Simulation summary

Formula, Symmetry, Theory, Calculated lowest direct band-gap energy E_dir [eV]
orthorhombic CaO6PbZr2, "Pmm2, No. 25", PBE0@PBE, 5.380